Computed values

barium lanthanum silicide (BaLaSi2) (Amm2, No. 38) by DFT (r2SCAN) -> ρλ along the worst axis 85.0 ×10⁻¹⁶ Ω m²
Hf-Ti-Pd compound Hf4TiPd (P4/mmm, No. 123) by DFT (r2SCAN) -> ρλ along the worst axis 19.7 ×10⁻¹⁶ Ω m²